Formula	Space group	Theory	Result
ScZr₈	I4/mmm, No. 139	DFT-r2SCAN	volume 23.4 Å³/atom
Ba4Bi2N	I4/mmm	r2SCAN+rVV10	interband ε2 (3 eV) 7.0; interband ε2 (5 eV) 6.5
Ni₅InGa₂	I4/mmm, No. 139	DFT-r2SCAN	states at the Fermi level 0.56 per eV per atom
Na₂PbRu₃O₈	R3m, No. 160	DFT-r2SCAN	energy above hull 57 meV/atom; cohesive energy 4.62 eV/atom; density 6.23 g/cm³; formation energy with spin-orbit coupling -1.280 eV/atom